DFT results

Ga<sub>2</sub>PSb [P3m1], lattice parameters set to In<sub>2</sub>PSb values by DFT (PBEsol) → density of states within about 0.2 eV of the Fermi energy 0.092 states/eV per atom, isotropic shear modulus μ (Hill approximation) 25.48 GPa, Hill Young's modulus E<sub>H</sub> 52.87 GPa, elastic modulus C<sub>11</sub> 53.92 GPa, elastic modulus C<sub>12</sub> 5.08 GPa, elastic modulus C<sub>13</sub> -2.39 GPa
dinickel silicide (Ni<sub>2</sub>Si) [Fm-3m] by r2SCAN meta-GGA → density of states within about 0.2 eV of the Fermi energy 0.664 states/eV per atom, Fermi velocity averaged over the Fermi surface 4.421 10⁵ m/s
Fe<sub>2</sub>SSe [P-6m2] by r2SCAN+rVV10 → density of states within about 0.2 eV of the Fermi energy 0.864 states/eV per atom
V6GeSi [Pm-3] by DFT (PBE) → density of states within about 0.2 eV of the Fermi energy 1.401 states/eV per atom
Bi3P4, sheet by DFT-LDA → density of states within about 0.2 eV of the Fermi energy 0.654 states/eV per atom
GaAlNSb [Pmm2] by DFT (PBEsol) → density of states within about 0.2 eV of the Fermi energy 0.308 states/eV per atom, Fermi velocity averaged over the Fermi surface 7.338 10⁵ m/s
TiVSi<sub>2</sub> [Pmmm] by SCAN → density of states within about 0.2 eV of the Fermi energy 0.649 states/eV per atom, Fermi velocity averaged over the Fermi surface 4.097 10⁵ m/s
TaPtSe<sub>2</sub>Te<sub>2</sub> [P2/m] by PBE+D3(BJ) → density of states within about 0.2 eV of the Fermi energy 0.599 states/eV per atom
orthorhombic ordered HgTe0.25Se0.25S0.5 [#42] by DFT (PBEsol) → density of states within about 0.2 eV of the Fermi energy 0.468 states/eV per atom
PbGa2H2 [P-3m1] by LAK → density of states within about 0.2 eV of the Fermi energy 0.140 states/eV per atom
Hf2Zr2Si3Ge [Pm], +2.4% biaxial strain in the (001) plane by DFT (PBEsol) → density of states within about 0.2 eV of the Fermi energy 0.276 states/eV per atom, strain energy 15.76 meV/atom, average in-plane stress (tensile positive) 6.045 GPa
Hf<sub>3</sub>S<sub>3</sub>Te<sub>2</sub>Se [P31m], uniaxial [11-20] strain of -2% by PBE+D3(BJ) (remark: doubtful) → density of states within about 0.2 eV of the Fermi energy 0.137 states/eV per atom
ζ′-Au<sub>5</sub>Sn by DFT (PBEsol) → density of states within about 0.2 eV of the Fermi energy 0.271 states/eV per atom
CuPdNiGa [F-43m] by DFT (PBE) → density of states within about 0.2 eV of the Fermi energy 0.543 states/eV per atom, Fermi velocity averaged over the Fermi surface 5.531 10⁵ m/s
BaSrRu<sub>2</sub>O<sub>6</sub> [Imm2], 10 GPa by rev-vdW-DF2 → density of states within about 0.2 eV of the Fermi energy 0.559 states/eV per atom, spin polarization near the Fermi level 0.90 %, highest spin magnetic moment among all atomic sites 1.034 Bohr magnetons
tetragonal strontium hafnium ruthenium oxide Sr2HfRuO6 [I4/m], +2.4% uniaxial strain along [100] by RPBE → density of states within about 0.2 eV of the Fermi energy 0.293 states/eV per atom, spin polarization near the Fermi level -99.33 %, highest spin magnetic moment among all atomic sites 1.377 Bohr magnetons, strain energy 4.500 meV/atom, σ<sub>uniaxial</sub> (tensile > 0) 4.469 GPa
HfZrTi2Si4 [Pm], +0.5% biaxial strain in the (001) plane by DFT (PBE) → density of states within about 0.2 eV of the Fermi energy 0.294 states/eV per atom, strain energy 0.625 meV/atom, average in-plane stress (tensile positive) 1.303 GPa
TiPtRu<sub>2</sub>Si<sub>4</sub> [Pm], 10 GPa by DFT-LDA → density of states within about 0.2 eV of the Fermi energy 0.312 states/eV per atom
bcc elemental tantalum, 12 GPa by PBEsol+SOC → density of states within about 0.2 eV of the Fermi energy 1.302 states/eV per atom, Fermi velocity averaged over the Fermi surface 6.279 10⁵ m/s
TaNbCN [Pm], uniaxial [100] strain of +3% by LAK → density of states within about 0.2 eV of the Fermi energy 0.471 states/eV per atom
CdGePAs [R3m], -3% axial strain along [0001] at fixed cross-section by DFT-LDA → density of states within about 0.2 eV of the Fermi energy 0.337 states/eV per atom
bismuth monotelluride (BiTe) [Fm-3m] by DFT (PBE) (remark: doubtful) → density of states within about 0.2 eV of the Fermi energy 0.820 states/eV per atom, Fermi velocity averaged over the Fermi surface 11.63 10⁵ m/s
CsZr2P2 [I4/mmm] by DFT (PBE) → density of states within about 0.2 eV of the Fermi energy 0.512 states/eV per atom
elemental bismuth (Bi) [P4/nmm] by DFT (PBE) → density of states within about 0.2 eV of the Fermi energy 0.603 states/eV per atom, Fermi velocity averaged over the Fermi surface 12.92 10⁵ m/s, energy relative to the R-3m phase 44.96 meV/atom